Within rev-vdW-DF2, the band of the skeletal bend at N bonded to two C, Ge and Hf (mixed with the Ge-N stretch of N bonded to two C, Ge and Hf; skeletal bend at Hf bonded to two Ge and three N; the 2nd highest in wavenumber of 3 such; 3 modes per cell) at the reacting site after the step Hf(NEtMe)4 → Hf(NEtMe)3* + NEtMe* on bare Ge(100), with buckled dimers (p(2×2)) (1.3 nm² cell) (remark: the product may have lower forms) is found to have an ω_harm (intensity-weighted mean) of 446 cm^-1.

The band of the O-H stretch of OH bonded to two Zn (one mode per cell) at the reacting site before the step O-H* + TiCl4 → O-TiCl3* + HCl on a-InGaZnO4 with 6.9 surface OH sites per nm² (in-plane cell area of 1.2 nm²) was studied in rev-vdW-DF2 (remark: such values missed their lab check in r2SCAN+rVV10; one small patch, and a learned potential made the glass), where its harmonic frequency ω equals 3506 cm^-1.

The band of the antisymmetric Hf-O stretch of O bonded to three Hf and Mo (mixed with the Hf-F stretch of F bonded to Hf and Mo; one mode per cell) at the reacting site after the step MoF6 → MoF5* + F* on pristine m-HfO2(-111) surface (in-plane cell area of 1.3 nm²) was studied in PBEsol (remark: such values missed their lab check in r2SCAN+rVV10; other bonds also changed, which the equation doesn't show; the product may have lower forms; less sure, as it couples to atoms that were held), where its harmonic frequency ω equals 542 cm^-1.

Within rev-vdW-DF2, the band of the O-H stretch of OH bonded to Hf (the 3rd highest in wavenumber of 3 such; one mode per cell) at the reacting site before the step Hf-O-H* + TiCl4 → Hf-O-TiCl3* + HCl (earlier: HfCl4 binds at O-H and loses Cl as HCl, then H2O replaces the grafted group's Cl with OH, releasing HCl (three times)) on OH-terminated α-cristobalite SiO2(101) with 4.9 single Si-OH groups per nm² (in-plane cell area of 1.6 nm²) (remark: such values missed their lab check in r2SCAN+rVV10) is found to have a harmonic frequency ω of 3683 cm^-1.

A substitutional silicon impurity at the gallium site paired with a substitutional silicon impurity at the gallium site in 3C-GaP (charge 0, Cs symmetry, local vibrational mode: the 2nd highest of 6) was studied in r²SCAN (remark: the structure may be metastable in r2SCAN), where its harmonic frequency ω equals 481 cm^-1, its harmonic vibrational frequency (64-site supercell, single k-point) equals 483 cm^-1 and its harmonic vibrational wavenumber with ³⁰Si substituted for ²⁸Si at both Si atoms of the defect equals 472 cm^-1.

Within rev-vdW-DF2, the band of the bend of NH bonded to two Si (mixed with the antisymmetric Si-N stretch of NH bonded to two Si; the lower in wavenumber of 2 such; one mode per cell) at the reacting site after the step Ru(dmbd)(CO)3 → Ru(dmbd)(CO)2* + CO (dmbd = 2,3-dimethylbutadiene) on (0001) surface of β-Si3N4 bearing 6.0 NH2 and 6.0 NH per square nanometer (in-plane cell area of 1.5 nm²) (remark: such values missed their lab check in r2SCAN+rVV10; the product may have lower forms) is found to have a harmonic frequency ω of 1128 cm^-1.

Within RPBE at r2SCAN's lattice, a substitutional sulfur dopant paired with nitrogen at an interstitial site in diamond cubic Si [Fd-3m] (charge 0, Cs symmetry, local vibrational mode: the highest of 3) (remark: may depend on the cell's size and k-points) is found to have a harmonic frequency ω of 1010 cm^-1.

The band of the symmetric Co-Mo stretch of Mo bonded to Cl, four Co and two O (mixed with the motion of the slab's own bonds; one mode per cell) at the reacting site after the step MoO2Cl2 → MoO2Cl* + Cl* on bare cobalt (0001) substrate (in-plane cell area of 0.8 nm²) was studied in r2SCAN+rVV10 (remark: such values missed their lab check in r2SCAN+rVV10; the product may have lower forms; less sure, as it couples to atoms that were held), where its harmonic frequency ω equals 306 cm^-1.